Computed values

With r2SCAN, we obtain for an In atom (bonded to 5 O and 1 H; to 6 O without the defect; 1.95 Å from the defect) at an O vacancy holding one H (charge -1; as H on metal; the missing O was bonded to 2 In and 1 Zn; nearest metals In at 2.0 Å, In at 2.1 Å, Zn at 2.7 Å, Zn at 3.5 Å and In at 3.6 Å) in a-InGaZnO4 at a low density of 5.53 g/cm³ (remark: not checked against measurements; a learned potential made the glass; it may ionize in a larger cell; metals trap two of the electrons, and in HSE06 such forms are almost never as stable as charge +1; without the cell's charged background, about 0.2 eV higher per unit of positive charge; with the core hole its sign may differ) an In 1s binding energy shift in the initial-state approximation, relative to the In mean in the pristine film of 0.37 eV and a defect-induced initial-state shift in the In 1s binding energy of the same atom of 0.51 eV.